Relaxed structures from a DFT study of Ir(C2H4)2Cp adsorbed on Ir(211) precovered with 7.7 O per nm²

They can include metastable forms and reference structures, such as a clean host or a free molecule. Learned potentials proposed many of the starting structures, and made any amorphous part.

A slab (C9H13Ir121O14), relaxed in rev-vdW-DF2 with the first 60 atoms held:
157
Lattice="13.643 0 0 -2.7286 13.3674 0 0 0 30" pbc="T T F"
Ir 6.822 0 6
Ir -0.273 1.337 6
Ir 6.276 2.674 6
Ir -0.819 4.01 6
Ir 5.73 5.347 6
Ir -1.364 6.684 6
Ir 5.184 8.02 6
Ir -1.91 9.357 6
Ir 4.639 10.694 6
Ir -2.456 12.031 6
Ir 2.183 0.446 6.788
Ir 8.732 1.782 6.788
Ir 1.637 3.119 6.788
Ir 8.186 4.456 6.788
Ir 1.091 5.792 6.788
Ir 7.64 7.129 6.788
Ir 0.546 8.466 6.788
Ir 7.094 9.803 6.788
Ir 0 11.139 6.788
Ir 6.549 12.476 6.788
Ir 11.187 0.891 7.575
Ir 4.093 2.228 7.575
Ir 10.642 3.565 7.575
Ir 3.547 4.901 7.575
Ir 10.096 6.238 7.575
Ir 3.002 7.575 7.575
Ir 9.55 8.912 7.575
Ir 2.456 10.248 7.575
Ir 9.004 11.585 7.575
Ir 1.91 12.922 7.575
Ir 0 0 8.363
Ir 6.549 1.337 8.363
Ir -0.546 2.674 8.363
Ir 6.003 4.01 8.363
Ir -1.091 5.347 8.363
Ir 5.457 6.684 8.363
Ir -1.637 8.02 8.363
Ir 4.912 9.357 8.363
Ir -2.183 10.694 8.363
Ir 4.366 12.031 8.363
Ir 9.004 0.446 9.151
Ir 1.91 1.782 9.151
Ir 8.459 3.119 9.151
Ir 1.364 4.456 9.151
Ir 7.913 5.792 9.151
Ir 0.819 7.129 9.151
Ir 7.367 8.466 9.151
Ir 0.273 9.803 9.151
Ir 6.822 11.139 9.151
Ir -0.273 12.476 9.151
Ir 4.366 0.891 9.938
Ir 10.914 2.228 9.938
Ir 3.82 3.565 9.938
Ir 10.369 4.901 9.938
Ir 3.274 6.238 9.938
Ir 9.823 7.575 9.938
Ir 2.729 8.912 9.938
Ir 9.277 10.248 9.938
Ir 2.183 11.585 9.938
Ir 8.732 12.922 9.938
Ir 6.802 -0.001 10.682
Ir 13.35 1.34 10.747
Ir 6.268 2.673 10.695
Ir 12.812 4.002 10.696
Ir 5.724 5.362 10.699
Ir 12.268 6.662 10.715
Ir 5.171 8.012 10.728
Ir 11.706 9.36 10.711
Ir 4.618 10.671 10.713
Ir 11.175 12.034 10.73
Ir 7.659 7.132 11.434
Ir 2.184 0.452 11.456
Ir 8.71 1.76 11.487
Ir 1.637 3.119 11.527
Ir 8.17 4.45 11.473
Ir 1.08 5.799 11.484
Ir 0.52 8.433 11.511
Ir 7.095 9.813 11.466
Ir -0.013 11.13 11.481
Ir 6.517 12.456 11.46
Ir 11.195 0.894 12.293
Ir 4.108 2.233 12.258
Ir 10.616 3.57 12.339
Ir 3.571 4.894 12.309
Ir 10.106 6.216 12.337
Ir 3.024 7.581 12.263
Ir 9.523 8.906 12.312
Ir 2.444 10.228 12.258
Ir 9.014 11.587 12.283
Ir 1.884 12.931 12.311
Ir 11.987 7.971 13.043
Ir 4.319 12.053 13.028
Ir 6.518 1.314 13.077
Ir 13.052 2.646 13.148
Ir 6.003 3.982 13.103
Ir 12.512 5.358 13.128
Ir 5.438 6.651 13.148
Ir 11.407 10.673 13.125
Ir 13.575 0.03 13.157
Ir 4.832 9.368 13.161
Ir 8.398 3.117 13.75
Ir 8.954 0.376 13.772
Ir 1.926 1.802 13.844
Ir 7.894 5.801 13.755
Ir 1.445 4.466 13.886
Ir 0.709 7.136 13.934
Ir 7.359 8.463 13.886
Ir 0.235 9.776 13.855
Ir 6.737 11.122 13.871
Ir -0.185 12.443 13.928
Ir 10.717 2.148 14.605
O -0.446 4.061 14.578
Ir 3.29 6.194 14.578
Ir 9.852 7.691 14.633
Ir 2.266 11.624 14.594
Ir 8.634 12.963 14.59
Ir 4.496 0.831 14.707
Ir 3.908 3.627 14.677
Ir 10.221 4.789 14.74
Ir 2.71 8.931 14.666
Ir 9.3 10.202 14.664
O 1.081 0.221 14.826
O -1.151 10.888 14.848
O 6.57 6.831 14.888
O 5.931 9.556 14.868
O 1.375 5.831 15.39
O 0.731 8.551 15.394
O 6.68 12.533 15.367
Ir 6.633 2.613 15.519
O 3.058 2.021 15.559
O 10.711 6.402 15.748
O 3.659 7.61 15.789
O 9.443 11.768 15.838
O 2.905 10.506 15.93
O 9.768 8.975 16.096
C 9.625 1.925 16.514
H 6.41 5.048 16.518
H 7.214 0.288 16.649
C 9.233 4.253 16.63
H 9.457 0.874 16.748
C 10.892 2.569 16.72
C 8.497 2.929 16.656
C 4.444 4.167 16.69
C 5.066 0.533 16.759
C 10.644 4.013 16.778
C 5.926 4.107 16.821
C 6.454 1.039 16.916
H 4.034 5.167 16.903
H 8.757 5.163 17
H 2.227 12.829 16.987
H 11.788 2.102 17.13
H 11.355 4.726 17.194
H 4.317 1.104 17.325
H 3.914 3.422 17.299
H 8.102 2.824 17.685
H 6.244 3.83 17.842
H 6.652 1.438 17.926

A slab (C9H13Ir121O14), relaxed in rev-vdW-DF2 with the first 60 atoms held:
157
Lattice="13.643 0 0 -2.7286 13.3674 0 0 0 30" pbc="T T F"
Ir 6.822 0 6
Ir -0.273 1.337 6
Ir 6.276 2.674 6
Ir -0.819 4.01 6
Ir 5.73 5.347 6
Ir -1.364 6.684 6
Ir 5.184 8.02 6
Ir -1.91 9.357 6
Ir 4.639 10.694 6
Ir -2.456 12.031 6
Ir 2.183 0.446 6.788
Ir 8.732 1.782 6.788
Ir 1.637 3.119 6.788
Ir 8.186 4.456 6.788
Ir 1.091 5.792 6.788
Ir 7.64 7.129 6.788
Ir 0.546 8.466 6.788
Ir 7.094 9.803 6.788
Ir 0 11.139 6.788
Ir 6.549 12.476 6.788
Ir 11.187 0.891 7.575
Ir 4.093 2.228 7.575
Ir 10.642 3.565 7.575
Ir 3.547 4.901 7.575
Ir 10.096 6.238 7.575
Ir 3.002 7.575 7.575
Ir 9.55 8.912 7.575
Ir 2.456 10.248 7.575
Ir 9.004 11.585 7.575
Ir 1.91 12.922 7.575
Ir 0 0 8.363
Ir 6.549 1.337 8.363
Ir -0.546 2.674 8.363
Ir 6.003 4.01 8.363
Ir -1.091 5.347 8.363
Ir 5.457 6.684 8.363
Ir -1.637 8.02 8.363
Ir 4.912 9.357 8.363
Ir -2.183 10.694 8.363
Ir 4.366 12.031 8.363
Ir 9.004 0.446 9.151
Ir 1.91 1.782 9.151
Ir 8.459 3.119 9.151
Ir 1.364 4.456 9.151
Ir 7.913 5.792 9.151
Ir 0.819 7.129 9.151
Ir 7.367 8.466 9.151
Ir 0.273 9.803 9.151
Ir 6.822 11.139 9.151
Ir -0.273 12.476 9.151
Ir 4.366 0.891 9.938
Ir 10.914 2.228 9.938
Ir 3.82 3.565 9.938
Ir 10.369 4.901 9.938
Ir 3.274 6.238 9.938
Ir 9.823 7.575 9.938
Ir 2.729 8.912 9.938
Ir 9.277 10.248 9.938
Ir 2.183 11.585 9.938
Ir 8.732 12.922 9.938
Ir 13.348 1.327 10.711
Ir 6.258 2.669 10.697
Ir 12.8 4.002 10.698
Ir 5.703 5.353 10.722
Ir 12.253 6.681 10.703
Ir 5.162 8.004 10.717
Ir 11.711 9.353 10.702
Ir 4.607 10.698 10.711
Ir 11.158 12.035 10.716
Ir 4.07 13.355 10.718
Ir 2.169 0.446 11.449
Ir 7.641 7.129 11.434
Ir 6.534 12.476 11.439
Ir 8.701 1.776 11.511
Ir 1.609 3.122 11.505
Ir 8.155 4.45 11.509
Ir 1.059 5.785 11.468
Ir 0.527 8.448 11.495
Ir 7.065 9.798 11.499
Ir -0.037 11.134 11.485
Ir 11.186 0.897 12.3
Ir 4.08 2.232 12.295
Ir 10.632 3.558 12.294
Ir 3.557 4.91 12.29
Ir 10.084 6.228 12.29
Ir 3.009 7.57 12.288
Ir 9.545 8.912 12.297
Ir 2.464 10.25 12.299
Ir 9.004 11.585 12.306
Ir 1.909 12.916 12.3
Ir 6.53 1.354 13.068
Ir 13.084 2.706 13.078
Ir 5.997 3.99 13.067
Ir 12.524 5.343 13.066
Ir -1.633 8.016 13.097
Ir 4.896 9.354 13.076
Ir 11.456 10.666 13.083
Ir 5.412 6.671 13.219
Ir 4.339 12.028 13.172
Ir 10.885 13.35 13.165
Ir 9.006 0.438 13.795
Ir 1.89 1.823 13.817
Ir 1.316 4.421 13.842
Ir 7.907 5.798 13.793
Ir 0.747 7.132 13.837
Ir 7.347 8.484 13.809
Ir 0.263 9.785 13.769
Ir 6.82 11.105 13.816
Ir -0.277 12.441 13.807
Ir 8.443 3.123 13.877
Ir 10.947 2.196 14.649
Ir 10.403 4.953 14.645
Ir 4.427 0.912 14.657
Ir 3.837 3.521 14.656
Ir 3.266 6.247 14.667
Ir 9.911 7.576 14.664
Ir 2.729 8.934 14.665
Ir 9.284 10.229 14.667
Ir 2.118 11.571 14.668
Ir 8.718 12.942 14.674
O 1.146 0.239 14.868
O 6.6 6.918 14.908
O 5.489 12.242 14.895
O 1.228 5.822 15.304
H 6.56 3.13 15.663
C 7.62 3.007 15.933
O 11.084 3.653 15.913
O 4.011 4.942 15.929
O 4.424 2.278 16.039
O 10.357 6.286 16.047
O 3.414 7.707 15.958
O 9.893 8.983 16
O 2.724 10.329 16.01
O 9.305 11.641 15.983
O 2.223 12.983 15.995
O 11.369 0.938 16.061
H 7.522 0.762 16.328
C 7.895 1.736 16.643
H 8.016 5.077 16.828
C 8.132 3.999 16.924
C 8.842 1.946 17.687
H 5.681 5.142 17.764
C 8.996 3.367 17.853
H 9.374 1.175 18.239
H 6.324 0.062 18.311
Ir 6.891 2.743 18.316
H 4.237 3.257 18.422
H 9.65 3.864 18.564
C 5.876 4.63 18.71
C 5.99 0.876 18.959
H 4.907 0.952 19.052
C 5.048 3.56 19.09
H 6.444 5.198 19.451
C 6.844 1.373 19.973
H 7.829 0.927 20.127
H 4.919 3.301 20.144
H 6.432 1.858 20.86
